DFT (r2SCAN) predicts that a (103)-oriented surface of tetragonal calcium copper germanide (CaCu2Ge2) (I4/mmm, tetragonal) (Cu-terminated, with Ge beneath) has a mean in-plane tensile surface stress of -0.3 N/m.

DFT (r2SCAN) predicts that the (111) surface of C15 LuRh2 (Fd-3m) (ending in half a plane of Rh over Lu) has a mean in-plane tensile surface stress of 2.6 N/m.

DFT (r2SCAN) gives B2 AlPd(100) (Pm-3m, cubic) (terminated by half a layer of Al, with Pd beneath) a mean in-plane tensile surface stress of 1.9 N/m.

DFT (r2SCAN) predicts that a (10-10)-oriented surface of hexagonal scandium tin silicide (Sc5Sn3Si) (P63/mcm, hexagonal) (Sn-terminated, with Sc beneath) has a mean in-plane tensile surface stress of 1.3 N/m.

r2SCAN+rVV10 predicts that the (010) surface of HgZn3Te4 (Pmn21) (ending in HgZnTe over Te) has a mean in-plane tensile surface stress of 0.2 N/m.

DFT (r2SCAN) gives the (110) surface of ZrAs (Fm-3m) (ending in ZrAs over ZrAs) a mean in-plane tensile surface stress of 1.8 N/m.

DFT (r2SCAN) predicts that the (110) surface of YMn4Al8 (I4/mmm) (ending in half a plane of Mn over 2 Al) has a mean in-plane tensile surface stress of 0.9 N/m.

DFT (r2SCAN) gives cubic intermetallic GdBe13(100) (Fm-3c, cubic) (terminated by half a layer of Gd, with 2 Be beneath) a mean in-plane tensile surface stress of 1.5 N/m.

r2SCAN+rVV10 gives a (001)-oriented surface of orthorhombic barium indium phosphide (BaInP) (Pnma, orthorhombic) (In-terminated, with Ba beneath) a mean in-plane tensile surface stress of 1.4 N/m.

DFT (r2SCAN) predicts that the (100) surface of B2 TaRu (Pm-3m) (ending in half a plane of Ru over Ta) has a mean in-plane tensile surface stress of 3.1 N/m.

r2SCAN+rVV10 gives the (101) surface of ZrS3 (P21/m) (ending in S over S and ZrS) a mean in-plane tensile surface stress of 0.2 N/m.

DFT (r2SCAN) predicts that cubic ZnS(100) (terminated by half a layer of Zn, with S beneath) has a mean in-plane tensile surface stress of -0.4 N/m.

DFT (r2SCAN) gives double perovskite OsCuSr2O6(112) (terminated by half a layer of O, with O beneath) a mean in-plane tensile surface stress of 0.5 N/m.

DFT (r2SCAN) predicts that pyrite-type ZnS2(100) (S-terminated, with Zn beneath) has a mean in-plane tensile surface stress of 1.7 N/m.

DFT (r2SCAN) predicts that a (10-11)-oriented surface of rhombohedral zirconium carbide (Zr5C4) (R-3m, rhombohedral) (Zr-terminated, with C, Zr, C, Zr, Zr, C and C beneath) has a mean in-plane tensile surface stress of 2.3 N/m.

DFT (r2SCAN) gives anti-CdI2-type Ti2O(10-10) (terminated by half a layer of O, with Ti beneath) a mean in-plane tensile surface stress of 1.6 N/m.

DFT (r2SCAN) gives a (001)-oriented surface of tetragonal silver copper manganese selenide (AgCu2MnSe4) (I-42m, tetragonal) (terminated by half a layer of Cu, with 2 Se beneath) a mean in-plane tensile surface stress of -0.3 N/m.

DFT (r2SCAN) gives orthorhombic intermetallic Y3Au(010) (Pnma, orthorhombic) (Y-terminated, with YAu beneath) a mean in-plane tensile surface stress of 0.2 N/m.

r2SCAN+U+rVV10 predicts that triclinic CoC8O4F4·4H2O(011) (P-1, triclinic) (F-terminated, with H beneath) has a mean in-plane tensile surface stress of 0.5 N/m.

DFT (r2SCAN) predicts that cubic intermetallic LaMgZn2(111) (Fm-3m, cubic) (terminated by half a layer of Mg, with Zn beneath) has a mean in-plane tensile surface stress of 0.5 N/m.

DFT (r2SCAN) predicts that the (100) surface of NdN (Fm-3m) (ending in NdN over NdN) (remark: 4f levels left out) has a mean in-plane tensile surface stress of 2.0 N/m.

DFT (r2SCAN) gives a (110)-oriented surface of orthorhombic platinum lead selenide (Pt3Pb2Se2) (Cmcm, orthorhombic) (Se-terminated, with Pb beneath) a mean in-plane tensile surface stress of 0.4 N/m.

DFT (r2SCAN) gives tetragonal V4SiSb2(101) (I4/mcm, tetragonal) (V-terminated, with Sb beneath) a mean in-plane tensile surface stress of 0.2 N/m.

DFT (r2SCAN) predicts that the (100) surface of Ca19In8N7 (Fm-3m) (ending in In4N over 5 Ca) has a mean in-plane tensile surface stress of 0.9 N/m.

DFT (r2SCAN) gives cubic intermetallic EuHg(110) (Pm-3m, cubic) (EuHg-terminated, with EuHg beneath) a mean in-plane tensile surface stress of 0.3 N/m.

DFT (r2SCAN) predicts that tetragonal Bi2O2S(103) (I4/mmm, tetragonal) (O-terminated, with Bi beneath) has a mean in-plane tensile surface stress of -0.5 N/m.

DFT (r2SCAN) gives the (010) surface of Ca2BiPtO6 (P21/c) (ending in O over O and CaO) a mean in-plane tensile surface stress of 0.5 N/m.

DFT (r2SCAN) predicts that orthorhombic Y3SiS2(103) (Immm, orthorhombic) (Y3SiS2-terminated, with Y3SiS2 beneath) has a mean in-plane tensile surface stress of 1.3 N/m.

DFT (r2SCAN) gives a (001)-oriented surface of tetragonal dysprosium iron germanide (DyFe2Ge2) (I4/mmm, tetragonal) (terminated by half a layer of Dy, with Ge beneath) a mean in-plane tensile surface stress of 1.6 N/m.

DFT (r2SCAN) predicts that a (111)-oriented surface of monoclinic yttrium scandium nitride (YSc5N6) (C2/m, monoclinic) (Sc2N2-terminated, with YScN2 beneath) has a mean in-plane tensile surface stress of 0.6 N/m.

DFT (r2SCAN) gives the (010) surface of La11V4O26 (P-1) (ending in O over O and O) a mean in-plane tensile surface stress of 0.7 N/m.

DFT (r2SCAN) gives a (100)-oriented surface of cubic gallium chromium sulfide (GaCr4S8) (F-43m, cubic) (terminated by 2 S, with Cr2S2 beneath) a mean in-plane tensile surface stress of 0.9 N/m.